Formula  Case  Theory  Remark  Result
amorphous SiO2 with 4.1 OH per nm²  etch step (*O)SiF3 + HCl(g) → *OH + SiClF3(g) (HCl breaking the last Si-O back bond; once the site has reacted with 2 HF), at a site where one Si atom starts bonded to F at 1.56, F at 1.57, F at 1.57, O at 1.60 Å, 1.45 nm² cell  r2SCAN+rVV10  one patch of a glass that a learned potential made; one site of one small amorphous model; the surface is metastable, as it has a lower form  Bader charge of the reacting Si atom at the transition state 3.35 e; Bader charge of the reacting O atom at the transition state -1.57 e; Bader charge of the reacting Cl atom at the transition state -0.67 e; Bader charge of the reacting H atom at the transition state 0.62 e
amorphous InGaZnO4 of low density (5.53 g/cm³)  Ga atom (bonded to 4 O; to 5 O without the defect; 2.48 Å from the defect) at an O vacancy (charge 0; the missing O was bonded to 2 In and 2 Ga; nearest metals Ga at 1.7 Å, In at 1.8 Å, In at 2.4 Å, Ga at 2.5 Å and In at 3.3 Å)  HSE06 on r2SCAN geometries  such values missed their lab check; a learned potential made the glass  quadrupole coupling C_Q of ⁷¹Ga 14.5 MHz
a free-standing (110) film of 8 cation layers cut from polar orthorhombic (Pca21) HfO2  polar axis c, with 3 × (O added as a peroxide) on each face per 36 Å² cell  r2SCAN+rVV10  not checked against measurements  change from the bulk in the spacing between cation layers 1 and 2 (counted from the face with the higher vacuum level) 2.3 %; change from the bulk in the spacing between cation layers 2 and 3 (counted from the face with the higher vacuum level) -1.0 %; change from the bulk in the spacing between cation layers 3 and 4 (counted from the face with the higher vacuum level) 1.8 %; change from the bulk in the spacing between cation layers 4 and 5 (counted from the face with the higher vacuum level) -0.8 %; change from the bulk in the spacing between cation layers 5 and 6 (counted from the face with the higher vacuum level) 0.5 %; change from the bulk in the spacing between cation layers 6 and 7 (counted from the face with the higher vacuum level) -0.2 %